First-principles data

Within r2SCAN, TaRu3 in No. 44 is found to have a shear modulus of 141 GPa, a Young's modulus of 366 GPa, a Poisson ratio of 0.29, a density of 13.8 g/cm³, a hydrostatic bulk modulus of 296 GPa and a universal anisotropy index of 0.09.
Within r2SCAN, IrAl3 in No. 194 is found to have a shear modulus of 63.5 GPa, a Young's modulus of 169 GPa, a Poisson ratio of 0.33, a density of 7.42 g/cm³, a hydrostatic bulk modulus of 165 GPa and a universal anisotropy index of 1.6.
La2AlGe2 in No. 12 was studied in r2SCAN, where its shear modulus equals 42.7 GPa, its Young's modulus equals 105 GPa, its Poisson ratio equals 0.23, its density equals 5.87 g/cm³, its hydrostatic bulk modulus equals 65.3 GPa and its universal anisotropy index equals 0.66.
Ba2Au3Al5 in No. 72 was studied in r2SCAN, where its shear modulus equals 29.5 GPa, its Young's modulus equals 77.2 GPa, its Poisson ratio equals 0.31, its density equals 7.27 g/cm³, its hydrostatic bulk modulus equals 67.6 GPa and its universal anisotropy index equals 0.80.
CaNiMoO(PO4)2 in No. 62 was studied in r2SCAN+U, where its shear modulus equals 42.2 GPa, its Young's modulus equals 108 GPa, its Poisson ratio equals 0.28, its density equals 3.83 g/cm³, its hydrostatic bulk modulus equals 72.3 GPa and its universal anisotropy index equals 1.7.
TiNi9Sn2 in P4/mmm was studied in r2SCAN, where its shear modulus equals 89.7 GPa, its Young's modulus equals 233 GPa, its Poisson ratio equals 0.30, its density equals 9.27 g/cm³, its hydrostatic bulk modulus equals 195 GPa and its universal anisotropy index equals 0.59.
Within r2SCAN, Y2RuIrGe2 in No. 26 is found to have a shear modulus of 62.1 GPa, a Young's modulus of 162 GPa, a Poisson ratio of 0.30, a density of 9.14 g/cm³, a hydrostatic bulk modulus of 137 GPa and a universal anisotropy index of 0.62.
Within r2SCAN+rVV10, Ta2PtS6 in No. 12 is found to have a shear modulus of 28.6 GPa, a Young's modulus of 71.9 GPa, a Poisson ratio of 0.26, a density of 7.10 g/cm³, a hydrostatic bulk modulus of 35.2 GPa and a universal anisotropy index of 4.7.
NiPt3Zn4 in I4/mmm was studied in r2SCAN, where its shear modulus equals 68.5 GPa, its Young's modulus equals 183 GPa, its Poisson ratio equals 0.34, its density equals 13.8 g/cm³, its hydrostatic bulk modulus equals 188 GPa and its universal anisotropy index equals 0.90.
Within r2SCAN, Ni4Sb3Se5 in R3 is found to have a shear modulus of 50.3 GPa, a Young's modulus of 129 GPa, a Poisson ratio of 0.28, a density of 7.47 g/cm³, a hydrostatic bulk modulus of 96.7 GPa and a universal anisotropy index of 0.17.
Within r2SCAN, BaCaMg2Rh in No. 123 is found to have a shear modulus of 18.9 GPa, a Young's modulus of 48.4 GPa, a Poisson ratio of 0.28, a density of 3.69 g/cm³, a hydrostatic bulk modulus of 36.4 GPa and a universal anisotropy index of 0.90.
Within r2SCAN, VNiPt2 in No. 59 is found to have a shear modulus of 95.8 GPa, a Young's modulus of 256 GPa, a Poisson ratio of 0.34, a density of 15.5 g/cm³, a hydrostatic bulk modulus of 262 GPa and a universal anisotropy index of 0.49.
Rh7Pt2 in No. 162 was studied in r2SCAN, where its shear modulus equals 146 GPa, its Young's modulus equals 372 GPa, its Poisson ratio equals 0.28, its density equals 14.6 g/cm³, its hydrostatic bulk modulus equals 281 GPa and its universal anisotropy index equals 0.26.
MnPt6Sb in No. 123 was studied in r2SCAN, where its shear modulus equals 66.0 GPa, its Young's modulus equals 180 GPa, its Poisson ratio equals 0.36, its density equals 17.7 g/cm³, its hydrostatic bulk modulus equals 218 GPa and its universal anisotropy index equals 0.13.
Ti2RuAl3 in No. 194 was studied in r2SCAN, where its shear modulus equals 98.4 GPa, its Young's modulus equals 242 GPa, its Poisson ratio equals 0.23, its density equals 4.98 g/cm³, its hydrostatic bulk modulus equals 150 GPa and its universal anisotropy index equals 0.09.
SmPtF7 in P21/c was studied in r2SCAN, where its shear modulus equals 29.9 GPa, its Young's modulus equals 75.4 GPa, its Poisson ratio equals 0.26, its density equals 6.04 g/cm³, its hydrostatic bulk modulus equals 49.6 GPa and its universal anisotropy index equals 2.9.
Bi2ZnO4 in No. 12 was studied in r2SCAN, where its shear modulus equals 29.6 GPa, its Young's modulus equals 76.2 GPa, its Poisson ratio equals 0.29, its density equals 8.62 g/cm³, its hydrostatic bulk modulus equals 58.1 GPa and its universal anisotropy index equals 1.8.
FeIn2SbO7 in No. 74 was studied in r2SCAN+U, where its shear modulus equals 80.4 GPa, its Young's modulus equals 211 GPa, its Poisson ratio equals 0.31, its density equals 6.74 g/cm³, its hydrostatic bulk modulus equals 187 GPa and its universal anisotropy index equals 0.67.
Ca2Fe2O7 in No. 74 was studied in r2SCAN+U, where its shear modulus equals 89.4 GPa, its Young's modulus equals 223 GPa, its Poisson ratio equals 0.25, its density equals 4.16 g/cm³, its hydrostatic bulk modulus equals 147 GPa and its universal anisotropy index equals 0.12.
thorium nitride fluoride in No. 166 was studied in r2SCAN, where its shear modulus equals 66.8 GPa, its Young's modulus equals 174 GPa, its Poisson ratio equals 0.30, its density equals 9.34 g/cm³, its hydrostatic bulk modulus equals 146 GPa and its universal anisotropy index equals 0.16.
rubidium orthophosphate in No. 62 was studied in r2SCAN, where its shear modulus equals 17.5 GPa, its Young's modulus equals 45.5 GPa, its Poisson ratio equals 0.30, its density equals 3.83 g/cm³, its hydrostatic bulk modulus equals 37.8 GPa and its universal anisotropy index equals 0.19.
Within r2SCAN+rVV10, Sr2CaN in Immm is found to have a shear modulus of 16.7 GPa, a Young's modulus of 41.0 GPa, a Poisson ratio of 0.23, a density of 2.95 g/cm³, a hydrostatic bulk modulus of 23.3 GPa and a universal anisotropy index of 2.7.
Within r2SCAN, Hf2VPd in P4/mmm is found to have a shear modulus of 50.0 GPa, a Young's modulus of 134 GPa, a Poisson ratio of 0.34, a density of 11.9 g/cm³, a hydrostatic bulk modulus of 138 GPa and a universal anisotropy index of 0.13.
Within r2SCAN, Sc6P2Se3S in No. 12 is found to have a shear modulus of 62.5 GPa, a Young's modulus of 154 GPa, a Poisson ratio of 0.23, a density of 4.28 g/cm³, a hydrostatic bulk modulus of 93.8 GPa and a universal anisotropy index of 0.48.